cubic IrKCs₂F₆ in #225, (110) surface, 9.6 Å film | BLYP | ionisation energy: 3.58 eV